DFT results

formula & space group & system & functional & remark & result \\
\hline
Ti5Si3 (10-10) & P63/mcm & outer planes as cut: Ti2/Ti2/Ti2Si2/Ti2 at depths of 0.0/0.5/2.2/3.8 Å & rev-vdW-DF2 & not checked against measurements & γ_surf (at mid-range chemical potentials) 3.22 J/m²; γ_surf (Si-poor limit) 2.76 J/m²; γ_surf (Si-rich limit) 3.67 J/m² \\
amorphous SiO2 surface with an OH density of 4.1 nm⁻² & - & bis(ethylcyclopentadienyl)ruthenium adsorbed on a full inhibitor layer of 1,3-diisopropylimidazol-2-ylidene (bound by IiPr + H* → C9H17N2*; 0.7 per nm²), 1.45 nm² supercell, gas pressure 10 Pa & transition-state theory on HSE06-D3(BJ)//r²SCAN+rVV10 & not checked against measurements; one patch of a glass that a learned potential made; the slab has a lower form; with estimated vibrations & lg θeq for molecular adsorption at 250 °C, with no reactions considered -6.0 \\